CsLiZrF6 (space group P312)
functional: PET-MAD-S 1.6 (machine-learned potential)
energy of formation: -3.69 eV/atom

Zn2Si2Bi3Sb (space group C2)
functional: SevenNet-l3i5 (machine-learned potential)
lowest optical phonon at the zone centre (negative if imaginary): 34.69 cm⁻¹